Computed values

* cubic vanadium metal in Pm-3m, treated as non-magnetic: r2SCAN formation energy 0.0 eV per atom
* Fe5Co6Al in Immm: r2SCAN formation energy -0.3 eV per atom
* SbTe2 in C2/m: r²SCAN+D4 formation energy -0.1 eV per atom
* Sc4Pt3Sb4 in P-4m2: r2SCAN formation energy -1.2 eV per atom
* monoclinic Ac3BiS3 in Cc, treated as non-magnetic: r²SCAN+rVV10 formation energy -2.1 eV per atom
* tetragonal Ba9Sr2Si4O19 in I4mm: r2SCAN formation energy -3.1 eV per atom
* monoclinic CuGeAsTe in C2/m: r2SCAN formation energy -0.1 eV per atom
* Pb15RhS32 in P1: HSE06 formation energy -0.3 eV per atom
* triclinic MgMoO3 in P-1: r²SCAN+U formation energy -2.4 eV per atom
* CaFe2O4-type magnesium aluminium oxide: HSEsol formation energy -3.1 eV per atom [expt.: MgAl2O4 (spinel, Fd-3m): formation enthalpy -3.425 eV/atom (298 K)]
* Al2Se3 in Imm2: r2SCAN formation energy -1.0 eV per atom [expt.: Al2Se3 (phase not stated): formation enthalpy -135 kcal/mol (298 K)]
* rhombohedral LiBi2Te4 in R-3m: r²SCAN+rVV10 formation energy -0.4 eV per atom
* trigonal Ni2Th7O12 in P-3m1: r2SCAN formation energy -3.6 eV per atom
* RhPd3Si2 in Pn-3m: r2SCAN formation energy -0.7 eV per atom
* monoclinic Ga6SnO10F2 in C2/m: rev-vdW-DF2 formation energy -2.0 eV per atom
* monoclinic ZnZrN2 in P2/m: HSE06 formation energy -0.9 eV per atom
* monoclinic CuMo2SbO8 in C2/c: r2SCAN formation energy -1.8 eV per atom
* Hf6Pd16Si7 in Fm-3m: r2SCAN formation energy -0.8 eV per atom
* KNa2Ge3S6 in P-1: HSEsol formation energy -0.8 eV per atom
* orthorhombic tin(II) tungstate in Pbcn: r²SCAN+rVV10 formation energy -2.0 eV per atom [expt.: SnWO4 (phase not stated): formation enthalpy -1163 kJ/mol (298 K)]
* monoclinic ordered Rb0.5K0.5Ca2Cl5 in C2/m: r²SCAN+rVV10 formation energy -2.6 eV per atom
* Ti20Ga7Sn8 in C2/m: r2SCAN formation energy -0.5 eV per atom
* orthorhombic Ti2Si in Pnma: r2SCAN formation energy -0.7 eV per atom
* monoclinic La4Ga4H in Cm: r2SCAN formation energy -0.7 eV per atom